Simulation summary

[GGA-PBEsol] rutile TiO2–HfO2 with (110) superlattice ordering, 3 and 1 cation planes in turn, stress-free, space group Pm, the ideal rutile cell's axes a ≤ b (remark: the same calculation in PBEsol on the r2SCAN+rVV10 structure missed its lab check; the rutile cell can't hold a distortion that may lower it): ε_∞,aa = 5.96, high-frequency relative permittivity ε_∞ in the b direction = 5.96, optical permittivity ε_∞ along c = 7.28
[DD-r²SCAN] wurtzite AlN in P63mc, Ni on Al's site, in its lowest form at each charge (remark: not checked against measurements): ε(0/−) − E_v = 2.57 eV, shift per unit pressure of the (0/-1) defect level measured from the valence band edge, E_T − E_V = 17 meV/GPa, shift per unit pressure of the (0/-1) trap depth measured from the conduction band edge, E_C − E_T = 27 meV/GPa
[r²SCAN with a full core hole] InGaZnO4 quenched into the amorphous state at 270 K ps⁻¹, O atom (neighbours In at 2.05 Å (which has 5 O), In at 2.08 Å (5 O), Zn at 2.14 Å (5 O)), defect-free, quenched sample 4, 1 eV broadening, energy scale calibrated to ZnO's measured peak (remark: such values missed their lab check; a learned potential made the glass): photon energy at which the O K-edge absorption cross section first reaches 0.25 Mb = 530.68 eV, intensity-weighted mean energy of the O K-edge absorption (528–548 eV) = 538.02 eV, E_peak (O K-edge XAS, peak 1 of 3) = 532.9 eV, photon energy of O K-edge absorption peak 2 of 3 = 536.4 eV, photon energy at the 3rd of 3 O K-edge absorption maxima = 538.1 eV
[HSE06 on r²SCAN geometries] amorphous oxide with a metal composition of In:Ga:Zn = 2:3:1, In atom (with a share of the trapped electrons; neighbours O at 2.19, 2.21, 2.22 and 2.33 Å; nearest metal In at 3.25 Å; 2.2 Å from the defect) at an O vacancy (charge 0; the missing O was bonded to 2 In and 1 Ga; nearest metals In at 2.2 Å, In at 2.3 Å, Ga at 2.9 Å, In at 3.0 Å and Zn at 3.4 Å) (remark: such values missed their lab check, which had only other elements; a learned potential made the glass; it may ionize in a larger cell): C_Q(¹¹⁵In) = 105 MHz, EFG tensor asymmetry = 0.43
[RPBE//rev-vdW-DF2] dissociation of adsorbed SiHOCH(CH3)2 into adsorbed CH3CH(CH3)O and SiH on the Si-terminated C54 TiSi2(111) surface: E_a from the adsorbed reactant = 0.98 eV
[rev-vdW-DF2] CO adsorbed on Mo(110) precovered with 11.4 O per nm², 1.75 nm² cell (remark: this method missed its lab check on clean surfaces; the layer rearranges into a higher form than its reference, and a lower one may exist; the layer has a lower arrangement that the search missed; the clean surface's cell may differ in width): change in adsorbate binding energy from the clean surface (positive = weakened, negative = strengthened) = 0.66 eV
[rev-vdW-DF2] CHC on RuAl(110) with mixed Al/Ru termination, 1.01 nm² cell (remark: not checked against measurements; at best metastable in rev-vdW-DF2; a forced packing, past saturation): average formation energy per adsorbate at a coverage of 8.9 nm⁻², relative to gas-phase CH4 and H2 = 3.20 eV
[r²SCAN + Boltzmann transport with a constant relaxation time] ZrRuSi in P-62m, r2SCAN structure (remark: this method missed its lab check on Hall coefficients for a constant mean free path; so anisotropic that a polycrystal's value can lie far from the mean): normal Hall coefficient at 295 K (low field along a, negative for n-type conduction) = -1.03 ×10⁻¹⁰ m³/C, ordinary Hall coefficient R_0 in the low-field limit (T = 295 K, H ∥ c, negative for electrons) = -7.03 ×10⁻¹⁰ m³/C, ordinary ⟨R_H⟩ (295 K, B → 0, orientation average) = -3.03 ×10⁻¹⁰ m³/C
[PBEsol + transition-state theory with r²SCAN vibrations] CuAl in C2/m, interstitial Al, cell with β = 125° (remark: the same calculation in r2SCAN missed its lab check on diffusion in compounds; its lowest form is Al on Cu's site plus Cu interstitial): log₁₀ of the defect's own diffusivity parallel to b (cm²/s, not multiplied by defect concentration) at 300 °C = -9.6
[r²SCAN on r²SCAN+rVV10 geometries] α-cristobalite SiO2(101) surface with 4.9 Si-CH3 groups per nm², Al atom (bonded to 3 Cl, and to O of the surface) of intact adsorbed AlCl3, coverage 0.61 per nm²: net Bader charge of the aluminum atom in the ground state = 2.41 e, Q_Bader of Al (final state, incl. core-hole charge) = 2.63 e, core-hole-induced increase in the adsorbate's Bader electron count (overestimates CT) = 0.18
[ωB97M-V//ωB97X-D3(BJ)] gaseous TeF4, name: tellurium tetrafluoride: F 2p contribution to the hole orbital after ionisation without geometry relaxation = 61 %, Te 5s contribution to the hole orbital after ionisation without geometry relaxation = 20 %, Te 5p contribution to the hole orbital after ionisation without geometry relaxation = 16 %, hole-orbital RMS radius (vertical ionisation) = 1.8 Å
[HISS] interstitial O in amorphous In-Ga-Zn oxide (In:Ga:Zn = 3:1:1), at a site where it rests at charge 0 as a peroxide ion, with O bonded to Zn at 2.00 Å, In at 2.19 Å, In at 2.21 Å, and O bonded to In at 2.33 Å, In at 2.42 Å, Zn at 2.50 Å, In at 2.55 Å (remark: a learned potential made the glass; not checked against measurements, and a related check on crystals missed; a single hole may be bound too weakly; one site in one model): correlation energy U = -0.21 eV
[HISS] an O vacancy with added 2 F near the interface of amorphous SiO2 on amorphous InGaZnO4 (model 2), 1.3 Å into the amorphous InGaZnO4 from interface 2 (remark: one site in one model; a lower structure may be missing; not checked against measurements): E_bind(2 F) referenced to free atoms, positive for binding, at E_F = E_V of a-InGaZnO4 = 3.29 eV, E_B (positive = exothermic binding) from 2 atomic F, midgap E_F in a-InGaZnO4 = 6.84 eV
[GGA-PBEsol] Gd/Ta co-substituted anatase TiO2 with 1 Gd and 1 Ta on the Ti sublattice per 8 f.u., lowest arrangement found, stress-free, space group P1, the ideal anatase cell's axes a ≤ b (remark: not checked against measurements): lattice constant a = 3.780 Å, b-axis length = 3.841 Å, unit-cell edge length c = 10.175 Å, formula-unit volume = 36.93 Å^3, maximum angular distortion of the unit cell from 90° = 0.6 deg
[LDA] polar orthorhombic (Pca2_1) HfO2, La on 6.25% of cation sites, Gd on 6.25% of cation sites, compensating O vacancies on 3.12% of O sites, stress-free, one quasi-random Hf28La2Gd2O62 cell, uniform polarization reversal with oxygen crossing the cation planes, through Pbcm (remark: not checked against measurements): polarization switching barrier = 162.5 meV per formula unit, ΔE between final and initial polarization states, E_final − E_initial, with dopants kept on their original sites = 0.6 meV per formula unit, spontaneous polarization P_s (half the switched charge along c) = 72.7 μC/cm2
[r²SCAN] Si2N2O in Cmc21, Ni on Si's site, in its lowest form at each charge (remark: not checked against measurements): ε(−/2−) − E_v = 3.06 eV, shift per unit pressure of the (-1/-2) defect level measured from the valence band edge, E_T − E_V = 33 meV/GPa, shift per unit pressure of the (-1/-2) trap depth measured from the conduction band edge, E_C − E_T = 33 meV/GPa